Calculated properties

formula  symmetry  system  method  remark  result
MnPt$_{2}$Zn$_{8}$  Immm, no. 71  (001) surface, 10.5 Å slab  r2SCAN+rVV10  not the ground state  DOS within ~0.2 eV of E$_{F}$ 0.378 states/eV per atom; maximum spin magnetic moment on a single atom 3.778 μ_B
scheelite-type BaWO$_{4}$  I4$_{1}$/a, no. 88  neutral F in an interstitial position (F$_{\mathrm{i}}$), 24-atom host supercell  DFT (LDA)  -  total magnetization of the cell 1 μ_B; maximum spin magnetic moment on a single atom 0.560 μ_B
Fe$_{2}$AlSi  P4/mmm, no. 123  (110) surface, 15.7 Å slab  DFT-r2SCAN  -  magnetization M 0.27 μ_B/atom
BeCdSe2  Pmn21  B substituting for Be, 1 in 8  PET-MAD-S 1.6+D3(BJ) (machine-learned potential)  -  ΔE$_{sub}$ 2.73 eV
MnCu2Ga  P4/mmm  In substituting for Ga, 1 in 8  DFT-PBEsol  -  ΔE$_{sub}$ 0.92 eV
SrCF  C2/m  (010) surface, 8.1 Å film  HSEsol  -  calculated band gap E$_{g}$ 4.57 eV
Zr$_{3}$TaS$_{8}$  R$\bar{3}$m, no. 166  2D sheet, 3-layer-thick film  HSE06+D3(BJ)  -  E$_{vac}$ − E$_{F}$ 5.27 eV
Pt$_{2}$CuIn$_{4}$  R$\bar{3}$m, no. 166  (10$\bar{1}$1) surface, 7.4 Å slab  BEEF-vdW  doubtful: it includes the strain energy of another functional's geometry  specific surface energy 0.67 J/m2